First-principles data

formula & space group & case & theory & remark & phonon thermal conductivity at 200 K [W m⁻¹ K⁻¹] & phonon thermal conductivity at 400 K [W m⁻¹ K⁻¹] & phonon thermal conductivity at 600 K [W m⁻¹ K⁻¹] \\
\hline
rutile GeO2 & P42/mnm & W on Ge's site, charge +2, no free-carrier scattering, 1e20 defects/cm³, averaged over directions & PBEsol (partly with r2SCAN force constants) + T-matrix and Boltzmann transport & the same calculation in r2SCAN missed its lab check on dopants that give free carriers; the defect's scattering is probably a little low; rough, as a distortion around the defect is nearly unstable & 45.8 & 24.0 & 16.4 \\
4H-SiC & P63mc & interstitial Ni, 4H polytype, charge +1, 1 unpaired electron, no free-carrier scattering, 1e20 defects/cm³, averaged over directions & HSE06 (partly with r2SCAN force constants) + T-matrix and Boltzmann transport & the same calculation in r2SCAN missed its lab check on dopants that give free carriers; the defect's scattering is probably a little low; leaves out scattering by the defect's spin or reorientation; rough, as its electronic state depends on the k-points & 281 & 130 & 91.0 \\
α-aluminum(III) oxide & - & interstitial Mn atom ($\mathrm{Mn_{i}}$), charge +3, 2 unpaired electrons, no free-carrier scattering, 1e20 defects/cm³, averaged over directions & PBEsol (partly with r2SCAN force constants) + T-matrix and Boltzmann transport & the same calculation in r2SCAN missed its lab check on dopants that give free carriers; the defect's scattering is probably a little low; leaves out scattering by the defect's spin or reorientation & 43.3 & 19.9 & 13.7 \\
rutile tin(IV) oxide & - & interstitial Cu atom ($\mathrm{Cu_{i}}$), charge +2, 1 unpaired electron, no free-carrier scattering, 1e20 defects/cm³, averaged over directions & r2SCAN + T-matrix and Boltzmann transport & this method missed its lab check on dopants that give free carriers; the defect's scattering is probably a little low; leaves out scattering by the defect's spin or reorientation & 41.8 & 23.2 & 16.3 \\